{"formula": "(010)-oriented Ba2In2Bi2P surface", "sg": "C2/m", "case": "10.8-Å-thick slab", "xc": "r²SCAN+D3(BJ)", "remark": "doubtful: it includes the strain energy of another functional's geometry", "specific surface energy [J m-2]": 0.70}
{"formula": "(110)-oriented Ca3Pd2Ag surface", "sg": "P4/mmm", "case": "10.0-Å-thick slab", "xc": "PET-OMat-S (machine-learned potential)", "specific surface energy [J m-2]": 0.58}
{"formula": "(11-20)-oriented YRhAl4Ge2 surface", "sg": "R-3m", "case": "6.1-Å-thick slab", "xc": "HSEsol", "remark": "doubtful: it includes the strain energy of another functional's geometry", "specific surface energy [J m-2]": 1.46}
{"formula": "(110)-oriented inverse Heusler Fe2CoAl surface", "case": "8.0-Å-thick slab", "xc": "HISS", "remark": "doubtful: it includes the strain energy of another functional's geometry", "specific surface energy [J m-2]": 1.23}
{"formula": "TlAlPo2", "sg": "I4/mcm", "case": "(100) surface, 8.6 Å film", "xc": "PBEsol", "specific surface energy [J m-2]": 0.19}
{"formula": "LaYPS", "sg": "R3m", "case": "(11-20) surface, 10.1 Å film", "xc": "PBEsol", "specific surface energy [J m-2]": 1.32}
{"formula": "CoPt", "sg": "R3m", "case": "(11-20) surface, 6.7 Å film", "xc": "PET-OMat-S (machine-learned potential)", "specific surface energy [J m-2]": 2.13}
{"formula": "(11-20)-oriented MgCd3STe3 surface", "sg": "P3m1", "case": "6.7-Å-thick slab", "xc": "r²SCAN+D4+SOC", "remark": "doubtful: it includes the strain energy of another functional's geometry", "specific surface energy [J m-2]": 0.34}
{"formula": "Ti2Ga5", "sg": "P4/mbm", "case": "(100) surface, 4.5 Å film", "xc": "PET-OMat-S (machine-learned potential)", "specific surface energy [J m-2]": 1.45}
{"formula": "(110)-oriented MnRuCoSi surface", "sg": "F-43m", "case": "6.1-Å-thick slab", "xc": "MACE-MPA-0 (machine-learned potential)", "specific surface energy [J m-2]": 1.99}
{"formula": "(110)-oriented Co5Pt4Ni4 surface", "sg": "I4/m", "case": "13.0-Å-thick slab", "xc": "r2SCAN", "specific surface energy [J m-2]": 2.43}
{"formula": "(100)-oriented RbAu2AsS4 surface", "sg": "I222", "case": "9.3-Å-thick slab", "xc": "r2SCAN", "specific surface energy [J m-2]": 0.30}
{"formula": "(100)-oriented Ca2Pd2Ga surface", "sg": "C2/c", "case": "9.5-Å-thick slab", "xc": "PBEsol", "specific surface energy [J m-2]": 1.01}
{"formula": "Ag2SiSeTe2", "sg": "Cmc21", "case": "(010) surface, 3.7 Å film", "xc": "PBEsol", "specific surface energy [J m-2]": 0.23}
{"formula": "(110)-oriented Y3Cu surface", "sg": "P4/mmm", "case": "4.9-Å-thick slab", "xc": "MACE-MPA-0 (machine-learned potential)", "specific surface energy [J m-2]": 0.81}
{"formula": "(100)-oriented barium zincate surface", "sg": "Pnma", "case": "14.9-Å-thick slab", "xc": "PET-OMAD-S (machine-learned potential)", "specific surface energy [J m-2]": 0.96}
{"formula": "Sr8Ca", "sg": "I4/mmm", "case": "(001) surface, 11.8 Å film", "xc": "HSE06", "remark": "doubtful: it includes the strain energy of another functional's geometry", "specific surface energy [J m-2]": 0.35}
{"formula": "(111)-oriented RuRh3 surface", "sg": "Pm-3m", "case": "8.7-Å-thick slab", "xc": "HSE06", "remark": "doubtful: it includes the strain energy of another functional's geometry", "specific surface energy [J m-2]": 2.41}
{"formula": "(0001)-oriented magnesium orthovanadate surface", "sg": "R-3m", "case": "9.1-Å-thick slab", "xc": "LDA", "remark": "doubtful: it includes the strain energy of another functional's geometry", "specific surface energy [J m-2]": 1.64}
{"formula": "(11-20)-oriented TiZnGa surface", "sg": "P-6m2", "case": "4.2-Å-thick slab", "xc": "r²SCAN+SOC", "specific surface energy [J m-2]": 1.48}
{"formula": "(110)-oriented gallium-III surface", "sg": "I4/mmm", "case": "9.9-Å-thick slab", "xc": "HSE12s", "remark": "doubtful: it includes the strain energy of another functional's geometry", "specific surface energy [J m-2]": 0.61, "observed": "Ga (Cmce): mean surface energy = 0.767 J/m² (283 to 293 K)"}
{"formula": "(11-20)-oriented Cs3GaF6 surface", "sg": "R-3", "case": "13.4-Å-thick slab", "xc": "r²SCAN+SOC", "remark": "doubtful: it includes the strain energy of another functional's geometry", "specific surface energy [J m-2]": 0.26}
{"formula": "(100)-oriented BeAg2SnTe4 surface", "sg": "I-42m", "case": "15.1-Å-thick slab", "xc": "SOGGA", "remark": "doubtful: it includes the strain energy of another functional's geometry", "specific surface energy [J m-2]": 0.49}
{"formula": "Co2BiO6", "sg": "P-31m", "case": "(11-20) surface, 4.9 Å film", "xc": "HSE06", "remark": "doubtful: it includes the strain energy of another functional's geometry", "specific surface energy [J m-2]": 0.98}